Q: What does r2SCAN give for FePt3Ga (space group C2/c)?
A: The density of states at the Fermi level with spin-orbit coupling is 0.42 per eV per atom.

Task: estimate the r2SCAN result for Ba2MgOsO6 (space group Fm-3m).
Answer: density of states at the Fermi level with spin-orbit coupling 0.46 per eV per atom

Q: What does r2SCAN give for Mg8In2Bi (space group #12)?
A: The density of states at the Fermi level with spin-orbit coupling is 0.41 per eV per atom.

Task: estimate the r2SCAN result for ThRh2Si2 (space group #139).
Answer: density of states at the Fermi level with spin-orbit coupling 0.54 per eV per atom

Task: estimate the r2SCAN result for Pt2AgGe4 (space group #12).
Answer: density of states at the Fermi level with spin-orbit coupling 0.33 per eV per atom

Task: estimate the r2SCAN result for Hf2CrAl (space group P4/mmm).
Answer: density of states at the Fermi level with spin-orbit coupling 0.62 per eV per atom and cohesive energy per atom with spin-orbit coupling (SOC) 4.92 eV per atom

Q: What does r2SCAN give for SrGaSn2 (space group #15)?
A: The density of states at the Fermi level with spin-orbit coupling is 0.43 per eV per atom.

Q: What does r2SCAN give for Sc4Ir2Si (space group R-3m)?
A: The density of states at the Fermi level with spin-orbit coupling is 0.38 per eV per atom and the cohesive energy per atom with spin-orbit coupling (SOC) is 5.64 eV per atom.

Task: estimate the r2SCAN result for Ce2ThSi6 (space group #191).
Answer: density of states at the Fermi level with spin-orbit coupling 0.68 per eV per atom

Task: estimate the r2SCAN result for Hf2Ni3Ga5 (space group Cmc21).
Answer: density of states at the Fermi level with spin-orbit coupling 0.35 per eV per atom

Q: What does r2SCAN give for LaPt2Ge (space group #62)?
A: The density of states at the Fermi level with spin-orbit coupling is 0.26 per eV per atom.

Task: estimate the r2SCAN result for Ba2Au3Ga6 (space group #189).
Answer: density of states at the Fermi level with spin-orbit coupling 0.47 per eV per atom